First-principles data

With HSE, we obtain for a (010)-oriented surface of Ga₂LaSr (P2₁/m) (8.7 Å film) a D(E) averaged from about 0.2 eV below to about 0.2 eV above EF of 0.646 states/eV per atom.
With r²SCAN, we obtain for a (100)-oriented surface of PdPt₂B (Cmcm) (8.4 Å film) a D(E) averaged from about 0.2 eV below to about 0.2 eV above EF of 0.529 states/eV per atom.
Calculations on a (010)-oriented surface of FeN₂ (Pnnm) (4.6 Å film) with LDA yield a D(E) averaged from about 0.2 eV below to about 0.2 eV above EF of 0.938 states/eV per atom, a spin polarisation near the Fermi level of -67.40 % and a largest single-site spin moment (m_max) of 1.143 μ_B.
With HSE, we obtain for a (111)-oriented surface of SnZr₃ (Pm3̄m) (10.2 Å film) a D(E) averaged from about 0.2 eV below to about 0.2 eV above EF of 0.870 states/eV per atom.
With r2SCAN+SOC, we obtain for a (100)-oriented surface of V₂Ta₃C₅ (C2/m) (17.7 Å film) a D(E) averaged from about 0.2 eV below to about 0.2 eV above EF of 0.321 states/eV per atom.
With GGA-PBEsol, we obtain for GaPt₂Zr₂ (C2/c) a D(E) averaged from about 0.2 eV below to about 0.2 eV above EF of 0.768 states/eV per atom.
Calculations on a (101̄0)-oriented surface of GaPdLa (P6̄2m) (18.6 Å film) with r2SCAN+rVV10+SOC yield a D(E) averaged from about 0.2 eV below to about 0.2 eV above EF of 0.658 states/eV per atom.
With WC, we obtain for the (010) surface of CoSi (P21/c) (8.7 Å film) a D(E) averaged from about 0.2 eV below to about 0.2 eV above EF of 0.540 states/eV per atom.
Calculations on a (100)-oriented surface of TiZr₅C₆ (C2/m) (20.8 Å film) with vdW-DF-C09 yield a D(E) averaged from about 0.2 eV below to about 0.2 eV above EF of 0.145 states/eV per atom.
With GGA-PBEsol, we obtain for Cu₄Pt₅W (P4/mmm) a D(E) averaged from about 0.2 eV below to about 0.2 eV above EF of 0.762 states/eV per atom.
Calculations on a (110)-oriented surface of Ga₅CuTi₄ (P4/m) (4.4 Å film) with LDA yield a D(E) averaged from about 0.2 eV below to about 0.2 eV above EF of 1.281 states/eV per atom.
Calculations on a (010)-oriented surface of AuCoHf₂ (P2₁/m) (4.2 Å film) with GGA-PBEsol yield a D(E) averaged from about 0.2 eV below to about 0.2 eV above EF of 0.948 states/eV per atom.